Calculated properties

A surface Ir atom (bonded to 9 Ir, and to Mo of the adsorbate; level with the adsorbate-free surface's top heavy atom; one of 2 alike) beside reacted Mo(CO)6 (split into C4MoO4 (on Ir) and 2 × CO (on Ir)) on bare Ir(111) (coverage 0.98 per nm²) was studied in r²SCAN on r²SCAN+rVV10 geometries (remark: other products may be lower), where its Ir Bader charge (ground state) equals -0.11 e and its q_Bader(Ir) with the core hole (hole charge included) equals -0.27 e.